Simulation summary

With r²SCAN, we obtain for the (001) surface of SmPd2Pb [Pmma] a work function of 3.85 eV.
With r²SCAN, we obtain for a (100)-oriented ScNi₄Si surface [Cmmm] (treated as non-magnetic) a work function of 4.33 eV.
With r²SCAN, we obtain for a (10-2)-oriented Hf₈N surface [P2/m] a work function of 3.88 eV.
With r2SCAN+rVV10, we obtain for a (10-1)-oriented Er₃CoI₃ surface [P2₁/m] (treated as non-magnetic) a work function of 3.76 eV.
Calculations on a (001)-oriented KMg₂V₄Si₈O₂₄ surface [P2/m] with r²SCAN yield a work function of 2.94 eV.
Calculations on the (114) surface of CoZn3 [I4/mmm] with r2SCAN+rVV10 yield a work function of 4.61 eV.
With r²SCAN, we obtain for the (001) surface of TiTa2C3 [Immm] a work function of 3.52 eV.
Calculations on a (11-20)-oriented GdGa₂ surface [P6/mmm] with r²SCAN yield a work function of 4.22 eV.
With r²SCAN, we obtain for a (11-22)-oriented hexagonal TiB₂ surface a work function of 4.33 eV. As measured, TiB2 (P6/mmm) has a work function of 4.19 eV.
Calculations on a (312)-oriented Sc₅Rh₂ surface [C2/c] with r²SCAN yield a work function of 3.36 eV.
Calculations on a (0001)-oriented K₂Zr₆O₆N₃ surface [P-31m] with r²SCAN yield a work function of 2.09 eV.
Calculations on a (041)-oriented Pt₁₁Ge₆ surface [C222] with r²SCAN yield a work function of 5.04 eV.